- Al1 Ca2 F8 in C2/m, (100) slab, thickness t = 13.1 Å: mBEEF E_vac − E_F 8.0 eV
- Bi2 Co1 Ti4 in C2/c: HISS mean density of states in a window of roughly ±0.4 eV centred on E_F 0.538 states/eV per atom
- C1 Sc2 in P-3m1, cadmium atom occupying a scandium lattice site, 1 in every 18 substituted: rev-vdW-DF2 mean density of states in a window of roughly ±0.4 eV centred on E_F 0.766 states/eV per atom
- Ta5W5Mo2 in C2/m, neutral Ta vacancy (next to 2 Mo, 2 Ta and 4 W), 36-atom cell, from the pure elements: HSE06 (remark: doubtful: it includes the strain energy of another functional's geometry) formation energy 4.5 eV
- Hg1 Na2 Se4 Sn1 in I-4, (100) slab, thickness t = 10.1 Å: AM05 electron affinity χ 3.4 eV
- Mo1 Nb2 Ni1 in P4/mmm, (110) slab, thickness t = 9.1 Å: r2SCAN surface energy 2.4 J/m^2
- S2 Se1 Zn3 in P3m1, (11-20) slab, thickness t = 5.8 Å: PBEsol computed VBM–CBM gap 2.2 eV
- BeZn3SeTe3 in Cm: r2SCAN direction-averaged hole mass m_h (harmonic mean) 0.350 mₑ
- Cu1 K2 Nb1 S4 in Fddd, (100) slab, thickness t = 6.9 Å: PBEsol surface energy 1.1 J/m^2
- As5 Bi1 Y6 in C2/m, (010) slab, thickness t = 6.2 Å: r2SCAN surface energy 1.6 J/m^2
- MnFe2Sn in R-3m, neutral Sn-on-Fe antisite, 32-atom cell: PBEsol+DMFT largest lasting magnetic moment of any d shell in the paramagnetic regime 3.069 Bohr magnetons, instantaneous d-shell moment (maximum over sites) 3.322 Bohr magnetons
- Ba5 O14 V5 in P-3m1, tantalum atom occupying a vanadium lattice site (site 2 of 3), 1 in every 5 substituted: r2SCAN+rVV10 (remark: doubtful) substitution energy 0.0 eV